DFT results

With DD-PBE0, we obtain for the F dopant at the O site of amorphous In-Zn-O with cation ratio In:Zn = 2:1 (at an O site originally bonded to In at 2.05 Å, In at 2.10 Å, In at 2.20 Å, In at 2.34 Å, Fermi level at the conduction band minimum, against ½F2 and ½O2) (remark: a learned potential made the glass; not checked against measurements; one site in one model) an E_form, charge state +1 of -1.86 eV.
With HISS, we obtain for nitrogen substituting for oxygen in amorphous Ga2O3 (at an O site originally bonded to Ga at 1.84 Å, Ga at 1.84 Å, Ga at 1.91 Å) (remark: a learned potential made the glass; not checked against measurements, and a related check on crystals missed; a single hole may be bound too weakly; one site in one model; may include the glass's own relaxation) a correlation energy U including structural relaxation of 1.11 eV.
With transition-state theory on rev-vdW-DF2//r2SCAN+rVV10, we obtain for the reaction [C6H5N]H* + MoO2Cl2 → [C6H5N]MoO2Cl* + HCl at a full inhibitor layer of aniline (bound by aniline + OH* → C6H6N* + H2O; 2.3 per nm²), less one molecule per cell, on hydroxylated monoclinic ZrO2(-111), with 4.5 bridging OH per nm² (1.33 nm² cell, gas at 10 Pa) (remark: not checked against measurements; an upper limit; with estimated vibrations) a decadic logarithm of the reaction probability per incident molecule at 400 °C of 0.0.
With LAK on r2SCAN geometries, we obtain for a Ga atom (bonded to 4 O; 2.98 Å from the defect) at interstitial H (charge -1; as a hydroxyl; nearest metals Zn at 2.4 Å, In at 2.7 Å, Ga at 2.7 Å, Zn at 2.7 Å and In at 2.8 Å) in amorphous 1:3:2 indium-gallium-zinc oxide (remark: such values missed their lab check; a learned potential made the glass; metals trap two of the electrons, and in HSE06 such forms are almost never as stable as charge +1; includes a lasting rearrangement of the glass) a quadrupole interaction constant C_Q of the ⁷¹Ga nucleus of -11.7 MHz.
Calculations on a Cu substitutional in diamond (carbon) (charge 0, spin 3/2, about Td symmetry, nucleus: Cu with 4 C at 1.79 Å, part of the defect and with the most spin) with HSE06 (remark: not checked against measurements) yield a ⁶³Cu quadrupole coupling constant C_Q of 0.00 MHz.
With scalar-relativistic Hartree-Fock, we obtain for an isolated system of one neutral potassium atom and one neutral antimony atom (lowest electronic state found, relative to the separate atoms) (remark: not checked against measurements) a potential energy of interaction with the atoms 1.2 Å apart of 84.61 eV, a potential energy of interaction with the atoms 1.3 Å apart of 59.16 eV, a potential energy of interaction with the atoms 1.4 Å apart of 41.46 eV, a potential energy of interaction with the atoms 1.5 Å apart of 29.30 eV, a potential energy of interaction with the atoms 1.6 Å apart of 20.99 eV and a potential energy of interaction with the atoms 1.8 Å apart of 11.37 eV.
Calculations on the reaction of ZnCl2 with SiHCl3 to form Zn(SiCl3)Cl and HCl in the gas phase with transition-state theory with Eckart tunneling on ωB97M-V//ωB97X-D3(BJ) (remark: not checked against measurements) yield a base-10 logarithm of the limiting high-pressure rate constant k_∞ in cm³ molecule⁻¹ s⁻¹ at 100 °C of -38.6, a base-10 logarithm of the limiting high-pressure rate constant k_∞ in cm³ molecule⁻¹ s⁻¹ at 200 °C of -33.1, a base-10 logarithm of the limiting high-pressure rate constant k_∞ in cm³ molecule⁻¹ s⁻¹ at 300 °C of -29.5 and a base-10 logarithm of the limiting high-pressure rate constant k_∞ in cm³ molecule⁻¹ s⁻¹ at 400 °C of -27.0.
Calculations on polar orthorhombic (Pca2_1) HfO2, Al on 6.25% of cation sites, Sc on 6.25% of cation sites, compensating O vacancies on 3.12% of O sites (stress-free, one quasi-random Hf28Al2Sc2O62 cell) with PBEsol (remark: not checked against measurements) yield a cell parameter a of 5.184 Å, a cell length b of 5.019 Å and a c of 5.039 Å.
With r2SCAN on r2SCAN+rVV10 geometries, we obtain for a surface Si atom (bonded to 3 Si and 4 Ti, and to Si of the adsorbate; level with the adsorbate-free surface's top heavy atom) beside reacted SiCl4 (split into Cl3Si (on Si and Ti) and Cl (on Ti)) on clean C54-TiSi2(001) (coverage 0.64 per nm²) (remark: the thin slab distorts; the surface is metastable, as it has a lower form; other products may be lower) a ground-state QTAIM charge of Si of -0.15 e and a final-state Bader charge of Si, including the core-hole charge of -1.12 e.
With PBEsol, we obtain for the band of the symmetric Si-H stretch of SiH2 bonded to Ge and Si (one mode per cell) at the reacting site after the step Si2H6(g) → Si2H5* + H* (at neighbouring atoms of two dimers in one row (bare Ge and bare Ge)) on clean Ge(001)-(2×1) surface (2.6 nm² cell) (remark: not checked against measurements; the product may have lower forms) an I_IR per cell (E ⊥ surface) of 11 km/mol.
Calculations on the CH(CH2CH3)CH2CH2CH2CH2 ring adsorbed on Ru(10-15) with detailed balance with unit sticking on optB88-vdW//rev-vdW-DF2 (remark: the same calculation in rev-vdW-DF2 missed its lab check on binding energies) yield a log10(k_d/s⁻¹) for desorption at 200 °C of 5.3, a log10(k_d/s⁻¹) for desorption at 300 °C of 7.4 and a log10(k_d/s⁻¹) for desorption at 400 °C of 8.8.
Calculations on the first transition state in the aqueous cleavage of the Ge-H bond of Ge(GeH3)F2-H (a cluster model of germanium) by HF (3 further explicit waters, etchant at 1 mol/L, associative path; at this point: Ge-F forms and H transfer) with B3LYP-D4/C-PCM yield an internuclear distance of the scissile Ge–H bond to the leaving group of 1.528 Å, an imaginary-mode frequency ν_i (magnitude) of 145 cm⁻¹, an incipient Ge–F bond length of 2.305 Å and an angle θ between the incipient bond and the bond to the leaving group (LG) of 79 degrees.